{"formula": "pristine (0001) facet of α-phase Al2O3", "case": "surface Al atom (bonded to 3 O, and to N of the adsorbate; 0.3 Å above the adsorbate-free surface's top heavy atom) beside intact adsorbed aniline, coverage 0.73 per nm²", "xc": "r2SCAN+rVV10", "length of the Al–O bond [Å]": 1.71, "Al(surface)-N(adsorbate) bond distance [Å]": 2.03}
{"formula": "(2×1)-reconstructed Si(100) surface with each dimer atom capped by one H", "case": "Al atom (in C4H10AlO; bonded to O and C, and to Si of the surface) of the adsorbed product of the step Si-H* + AlMe2(OiPr) → Si-AlMe(OiPr)* + CH4, coverage 0.85 per nm²", "xc": "r2SCAN+rVV10", "remark": "the product may have lower forms", "length of the Al–O bond [Å]": 1.69, "length of the Al–C bond [Å]": 1.94, "Al–Si bond length to the surface [Å]": 2.45, "height along the surface normal, measured from the adsorbate-free slab's topmost heavy atom [Å]": 2.3}
{"formula": "(101)-oriented α-cristobalite SiO2 with a single-silanol surface concentration of 4.9 × 10¹⁴ cm⁻²", "case": "Al atom (in C3H7AlO; bonded to O, and to 2 O of the surface) of the adsorbed product of the step O-AlMe(OiPr)* + H → O-Al(OiPr)* + CH4 (earlier: AlMe2(OiPr) monomer binds at O-H and loses Me as CH4), coverage 0.61 per nm²", "xc": "r2SCAN+rVV10", "remark": "the product may have lower forms", "length of the Al–O bond [Å]": 1.74, "smallest r(Al–O) to a substrate atom [Å]": 1.73, "maximum Al–O bond distance to the substrate [Å]": 2.00, "height along the surface normal, measured from the adsorbate-free slab's topmost heavy atom [Å]": 0.9}